Simulation summary

2×1-reconstructed Si(001), otherwise H-terminated, reaction Br* + H* → HBr(g) (recombinative desorption) at the two atoms of one dimer (Ge-Br and Ge-H), in-plane supercell area 2.36 nm² by r2SCAN+rVV10 (remark: the saddle may be that of another motion) => d(Br–H) at the TS (bond formed) 1.42 Å, R(Ge-H) in the transition-state geometry, bond broken 4.00 Å, R(Ge-Br) in the transition-state geometry, bond broken 2.95 Å, νi(TS), lower bound 96 cm-1